InAgAu<sub>2</sub>Y<sub>3</sub>Mg<sub>2</sub> in Amm2 | PET-OMat-S (machine-learned potential) (remark: doubtful: it relaxed to a cell whose proportions differ from the given one's by over 8%) | softest optical mode frequency at q = 0 (negative if unstable): 66.18 cm-1
Cu<sub>8</sub>Cr in I4/mmm | MACE-MPA-0 (machine-learned potential) | softest optical mode frequency at q = 0 (negative if unstable): 131.2 cm-1
Zr4AuAs in P4/mcc | SevenNet-0 (machine-learned potential) | softest optical mode frequency at q = 0 (negative if unstable): 13.01 cm-1
Ca2Pd4InSn in P-3m1 | PBEsol | softest optical mode frequency at q = 0 (negative if unstable): 56.43 cm-1
V<sub>3</sub>C<sub>2</sub> in R-3c | PET-OMat-S (machine-learned potential) | softest optical mode frequency at q = 0 (negative if unstable): 179.7 cm-1
SnSrS<sub>2</sub>F in P4/nmm | PBEsol | softest optical mode frequency at q = 0 (negative if unstable): 39.32 cm-1
Li2MnTeO6 in C2 | PBEsol | softest optical mode frequency at q = 0 (negative if unstable): -52.67 cm-1
MoVAs<sub>4</sub> in Cm | PET-OMat-S (machine-learned potential) | softest optical mode frequency at q = 0 (negative if unstable): 131.9 cm-1